- ZnCaP (#12), ε_[010] = +2%, uniaxial: r2SCAN (remark: without LO-TO splitting) highest zone-center phonon frequency 286 cm⁻¹
- Pt3CoO6 (#65), at 4 GPa: AM05+U+SOC (remark: not the ground state) largest spin moment on one atom 2.771 μB, largest orbital moment on one atom, in size 0.253 μB
- In2ScAlN4 (#10): mBEEF computed smallest direct gap 1.817 eV
- W2SiGe3 (#5): SCAN (remark: doubtful: it includes the strain energy of another functional's geometry) formation energy 0.16 eV per atom
- Sn4SrSe5 (#71): r2SCAN hole mass (harmonic mean over directions) 0.101 m_e
- LuO3 (#63): TM density of states within about 0.2 eV of the Fermi level 1.075 states/eV per atom
- TiSi3O8 (Pmmm): HSE06 computed smallest direct gap 2.709 eV
- AlAuSe2 (#166), in the unit cell of AuAlS2: HSE06 computed band gap 1.53 eV